Calculated properties

When SiH₃N(CH₃)₂ adsorbed on the Si/Ti-terminated Ti₅Si₃(0001) surface is calculated with optB88-vdW//rev-vdW-DF2 (remark: the same calculation in rev-vdW-DF2 missed its lab check on binding energies; the program warned about an electronic state), the harmonic free energy of adsorption at 10 Pa and 200 °C is -1.50 eV, the harmonic free energy of adsorption at 10 Pa and 300 °C is -1.19 eV and the harmonic free energy of adsorption at 10 Pa and 400 °C is -0.89 eV.
When HfF₃ adsorbed on the Hf/N-terminated HfN(100) surface is calculated with r2SCAN+rVV10//rev-vdW-DF2 (remark: the same calculation in rev-vdW-DF2 missed its lab check on binding energies), the harmonic free energy of adsorption at 10 Pa and 200 °C is -2.78 eV, the harmonic free energy of adsorption at 10 Pa and 300 °C is -2.50 eV and the harmonic free energy of adsorption at 10 Pa and 400 °C is -2.22 eV.
We ran optB88-vdW//rev-vdW-DF2 on Al(C2H5)2Cp adsorbed on Al-terminated NiAl(100) (remark: the same calculation in rev-vdW-DF2 missed its lab check on binding energies; an adsorbate's ring lies on the surface, and has nearly left its metal) and found that its harmonic free energy of adsorption at 10 Pa and 200 °C is -1.48 eV, its harmonic free energy of adsorption at 10 Pa and 300 °C is -1.15 eV and its harmonic free energy of adsorption at 10 Pa and 400 °C is -0.82 eV.
We ran optB88-vdW//rev-vdW-DF2 on HN(CH₃)₂ on the Al-terminated (110) surface of D0₂₃ ZrAl₃ (remark: the same calculation in rev-vdW-DF2 missed its lab check on binding energies) and found that its harmonic free energy of adsorption at 10 Pa and 200 °C is 0.00 eV, its harmonic free energy of adsorption at 10 Pa and 300 °C is 0.25 eV and its harmonic free energy of adsorption at 10 Pa and 400 °C is 0.50 eV.
We ran RPBE//rev-vdW-DF2 on OCHCHCO adsorbed on Rh(100) (remark: the same calculation in rev-vdW-DF2 missed its lab check on binding energies) and found that its harmonic free energy of adsorption at 10 Pa and 200 °C is 0.20 eV, its harmonic free energy of adsorption at 10 Pa and 300 °C is 0.51 eV and its harmonic free energy of adsorption at 10 Pa and 400 °C is 0.82 eV.
When Ni(Me-amd)2 adsorbed on Ni/Si-terminated NiSi(010) (axes b < a < c) (Me-amd: N,N'-dimethylacetamidinate) is calculated with RPBE//rev-vdW-DF2 (remark: the same calculation in rev-vdW-DF2 missed its lab check on binding energies; the surface itself rearranges; some starts fell apart, so it may be short-lived; may include a sideways shift of the top layer, which this method favours), the harmonic free energy of adsorption at 10 Pa and 200 °C is -1.10 eV, the harmonic free energy of adsorption at 10 Pa and 300 °C is -0.74 eV and the harmonic free energy of adsorption at 10 Pa and 400 °C is -0.38 eV.
We ran rev-vdW-DF2 on AlHI₂ on Al-terminated Ni₂Al₃(101̄1) (remark: this method missed its lab check on binding energies) and found that its harmonic free energy of adsorption at 10 Pa and 200 °C is -1.38 eV, its harmonic free energy of adsorption at 10 Pa and 300 °C is -1.11 eV and its harmonic free energy of adsorption at 10 Pa and 400 °C is -0.85 eV.
When Pt(111) with adsorbed SiH(CH₃)₃ is calculated with r2SCAN+rVV10//rev-vdW-DF2 (remark: the same calculation in rev-vdW-DF2 missed its lab check on binding energies), the harmonic free energy of adsorption at 10 Pa and 200 °C is 0.42 eV, the harmonic free energy of adsorption at 10 Pa and 300 °C is 0.64 eV and the harmonic free energy of adsorption at 10 Pa and 400 °C is 0.86 eV.